Computed values

BrCl3Cu4 (P3m1, no. 156), substitutional selenium impurity at the chlorine site (Se(Cl)) (site 3 of 3), 1 out of 12 by GFN1-xTB (tight binding) -> computed widest gap near the Fermi level 1.593 eV, computed gap between filled and empty levels 0.000 eV
Ag2Ga2Mg4SSe7 (Pm, no. 6) by PET-MAD-S 1.6 (machine-learned potential) -> bulk modulus 51 GPa
Cd3SeTe2 (Imm2) by HSE06@PBE -> computed smallest direct gap 1.209 eV
H4LiNaPt (I-4m2, no. 119) by PBEsol -> mean electron mass 0.54 electron masses